Calculated properties

According to r²SCAN, Be3 Ru1 (P6₃/mmc) has a logarithmically averaged phonon energy ħω_log of 18.3 meV, a defect-free London length λL with the r2SCAN functional of 45 nm, an intrinsic coherence length ξ0 from r²SCAN of 86 nm, a r2SCAN superconducting gap anisotropy on the Fermi surface of 34 % and a λ⟨ω²⟩ (r2SCAN) of 751 meV².

According to GGA-PBEsol, I1 La2 P1 (R-3m) has a logarithmically averaged phonon energy ħω_log of 10.8 meV and a λ × mean-squared phonon energy of 56 meV².

At the GGA-PBEsol level, ZrTcSi (P-62m) shows a logarithmically averaged phonon energy ħω_log of 25.0 meV and a λ × mean-squared phonon energy of 161 meV².

According to GGA-PBEsol, Ge7 In1 (P-43m) has a logarithmically averaged phonon energy ħω_log of 11.9 meV, a London penetration depth λL in the clean limit of 62 nm, a coherence length ξ of the defect-free superconductor of 328 nm, a superconducting gap variation over the Fermi surface of 18 % and a λ × mean-squared phonon energy of 191 meV².

According to GGA-PBEsol, Au1 Ra2 Tl1 (Amm2) has a logarithmically averaged phonon energy ħω_log of 4.4 meV, a London penetration depth λL in the clean limit of 80 nm, a coherence length ξ of the defect-free superconductor of 2766 nm and a λ × mean-squared phonon energy of 13 meV².

At the GGA-PBEsol level, B19 MoIr shows a logarithmically averaged phonon energy ħω_log of 20.9 meV, a London penetration depth λL in the clean limit of 34 nm, a coherence length ξ of the defect-free superconductor of 591 nm, a superconducting gap variation over the Fermi surface of 79 % and a λ × mean-squared phonon energy of 228 meV².

According to GGA-PBEsol, ordered Ba₀.₇₅Sr₀.₂₅ (P6₃/mmc) has a logarithmically averaged phonon energy ħω_log of 5.2 meV and a λ × mean-squared phonon energy of 17 meV².

At the GGA-PBEsol level, As1 Mo1 (P-6m2) shows a logarithmically averaged phonon energy ħω_log of 21.0 meV and a λ × mean-squared phonon energy of 151 meV².

At the GGA-PBEsol level, Si1 Ti1 (Cmcm) shows a logarithmically averaged phonon energy ħω_log of 29.2 meV and a λ × mean-squared phonon energy of 162 meV².

According to GGA-PBEsol, Ba2 Mg1 (I4/mmm) has a logarithmically averaged phonon energy ħω_log of 8.0 meV, a London penetration depth λL in the clean limit of 76 nm, a coherence length ξ of the defect-free superconductor of 1555 nm and a λ × mean-squared phonon energy of 48 meV².

At the GGA-PBEsol level, Be1 Si1 Sr1 (P-6m2) shows a logarithmically averaged phonon energy ħω_log of 25.4 meV, a London penetration depth λL in the clean limit of 82 nm, a coherence length ξ of the defect-free superconductor of 1947 nm, a superconducting gap variation over the Fermi surface of 129 % and a λ × mean-squared phonon energy of 465 meV².

At the GGA-PBEsol level, Ag2 Ge1 Li1 (Fm-3m) shows a logarithmically averaged phonon energy ħω_log of 9.2 meV, a London penetration depth λL in the clean limit of 36 nm, a coherence length ξ of the defect-free superconductor of 3465 nm and a λ × mean-squared phonon energy of 93 meV².

According to GGA-PBEsol, Li5Ge2 (R-3m) has a logarithmically averaged phonon energy ħω_log of 19.3 meV and a λ × mean-squared phonon energy of 200 meV².

According to GGA-PBEsol, La1 S2 Sc1 (R-3m) has a logarithmically averaged phonon energy ħω_log of 18.7 meV, a London penetration depth λL in the clean limit of 42 nm, a coherence length ξ of the defect-free superconductor of 6602 nm and a λ × mean-squared phonon energy of 169 meV².

At the GGA-PBEsol level, Sn2 Zr1 (Fddd) shows a logarithmically averaged phonon energy ħω_log of 14.2 meV and a λ × mean-squared phonon energy of 70 meV².

At the GGA-PBEsol level, ThSb (Fm-3m) shows a logarithmically averaged phonon energy ħω_log of 9.6 meV and a λ × mean-squared phonon energy of 39 meV².

According to GGA-PBEsol, LaPtSi (P63/mmc) has a logarithmically averaged phonon energy ħω_log of 10.2 meV, a London penetration depth λL in the clean limit of 65 nm, a coherence length ξ of the defect-free superconductor of 28 nm, a superconducting gap variation over the Fermi surface of 29 % and a λ × mean-squared phonon energy of 225 meV².

At the GGA-PBEsol level, La4AlCl3 (Pm-3m) shows a logarithmically averaged phonon energy ħω_log of 9.6 meV, a London penetration depth λL in the clean limit of 66 nm, a coherence length ξ of the defect-free superconductor of 953 nm and a λ × mean-squared phonon energy of 109 meV².

According to GGA-PBEsol, B1 Nb1 S1 (P-3m1) has a logarithmically averaged phonon energy ħω_log of 29.2 meV, a London penetration depth λL in the clean limit of 85 nm, a coherence length ξ of the defect-free superconductor of 1009 nm and a λ × mean-squared phonon energy of 583 meV².

According to GGA-PBEsol, Hg1 Nb3 Ti1 (I4mm) has a logarithmically averaged phonon energy ħω_log of 10.4 meV, a London penetration depth λL in the clean limit of 63 nm, a coherence length ξ of the defect-free superconductor of 33 nm, a superconducting gap variation over the Fermi surface of 45 %, a λ × mean-squared phonon energy of 235 meV² and a clean-limit depairing current density of 78 MA/cm².

At the GGA-PBEsol level, L12 NbRu3 (Pm-3m) shows a logarithmically averaged phonon energy ħω_log of 18.0 meV, a London penetration depth λL in the clean limit of 32 nm, a coherence length ξ of the defect-free superconductor of 67 nm, a superconducting gap variation over the Fermi surface of 57 % and a λ × mean-squared phonon energy of 277 meV².

At the GGA-PBEsol level, Ag6 Na1 Pd1 (Fm-3m) shows a logarithmically averaged phonon energy ħω_log of 11.7 meV and a λ × mean-squared phonon energy of 21 meV².

At the GGA-PBEsol level, Te1 Tl1 (Fm-3m) shows a logarithmically averaged phonon energy ħω_log of 5.7 meV, a London penetration depth λL in the clean limit of 40 nm, a coherence length ξ of the defect-free superconductor of 336 nm, a superconducting gap variation over the Fermi surface of 50 % and a λ × mean-squared phonon energy of 46 meV².

At the GGA-PBEsol level, Cu1 Sn1 Y1 (P6₃mc) shows a logarithmically averaged phonon energy ħω_log of 14.7 meV and a λ × mean-squared phonon energy of 22 meV².

According to GGA-PBEsol, W2B (Cmcm) has a logarithmically averaged phonon energy ħω_log of 21.8 meV, a London penetration depth λL in the clean limit of 41 nm, a coherence length ξ of the defect-free superconductor of 285 nm, a superconducting gap variation over the Fermi surface of 44 % and a λ × mean-squared phonon energy of 502 meV².

According to GGA-PBEsol, Hg2 K1 Tl2 (I4/mmm) has a logarithmically averaged phonon energy ħω_log of 2.3 meV, a London penetration depth λL in the clean limit of 64 nm, a coherence length ξ of the defect-free superconductor of 82 nm, a superconducting gap variation over the Fermi surface of 38 % and a λ × mean-squared phonon energy of 26 meV².

According to GGA-PBEsol, CsCl-type LuHg has a logarithmically averaged phonon energy ħω_log of 7.4 meV, a London penetration depth λL in the clean limit of 46 nm, a coherence length ξ of the defect-free superconductor of 2881 nm and a λ × mean-squared phonon energy of 33 meV².

At the GGA-PBEsol level, Li2 Rh1 Si1 (F-43m) shows a logarithmically averaged phonon energy ħω_log of 19.1 meV, a London penetration depth λL in the clean limit of 33 nm, a coherence length ξ of the defect-free superconductor of 1248 nm and a λ × mean-squared phonon energy of 323 meV².

At the GGA-PBEsol level, WC-type RuB shows a logarithmically averaged phonon energy ħω_log of 34.6 meV and a λ × mean-squared phonon energy of 410 meV².

According to GGA-PBEsol, La2 Th1 (P-3m1) has a logarithmically averaged phonon energy ħω_log of 7.2 meV, a London penetration depth λL in the clean limit of 60 nm, a coherence length ξ of the defect-free superconductor of 17 nm, a superconducting gap variation over the Fermi surface of 31 % and a λ × mean-squared phonon energy of 103 meV².